Computed values

ωB97M-V//r2SCAN+rVV10 run on YF3(010), reaction Y* + 3 F* + HCl(g) → Y vacancy + YF2Cl(g) + HF(g) at a top Y atom (originally bonded to 8 F), 1.66 nm² supercell (remark: r2SCAN+rVV10 missed its lab check on which materials etch) finished: overall reaction energy per atom removed = 6.65 eV
RPBE//r2SCAN+rVV10 run on bulk AlF3 in R-3c, etch reaction AlF3(s) + 3 C2H6(g) → Al(C2H5)3(g) + 3 HF(g) (remark: only r2SCAN+rVV10 has a lab check's verdict) finished: overall reaction energy per atom removed = 7.81 eV
HSE06-D3(BJ)//r2SCAN+rVV10 run on GaF3(01-12) at its sixfold site, reaction Ga* + 3 F* + 3 HCl(g) → Ga vacancy + GaCl3(g) + 3 HF(g) at a top Ga atom (originally bonded to 6 F), 2.01 nm² cell (remark: r2SCAN+rVV10 missed its lab check on which materials etch) finished: overall reaction energy per atom removed = 2.76 eV
HSE06-D3(BJ)//r2SCAN+rVV10 run on clean (0001) facet of α-Al2O3, reaction Al* + 3 Hacac(g) → Al vacancy holding 3 H + Al(acac)3(g) at a top Al atom (originally bonded to 3 O), 1.37 nm² supercell (remark: r2SCAN+rVV10 missed its lab check on which materials etch) finished: overall reaction energy per atom removed = -2.82 eV